DFT results

Calculations on a (101)-oriented surface of tetragonal Pt4Pd5Ge4 (space group I4/m) (11.1-Å-thick slab) with r²SCAN+SOC yield a DOS within ~0.2 eV of E_F of 0.394 states/eV per atom. With HSE12s, we obtain for a (010)-oriented surface of monoclinic CaNi2In2 (space group C2/m) (11.9-Å-thick slab) a DOS within ~0.2 eV of E_F of 0.488 states/eV per atom.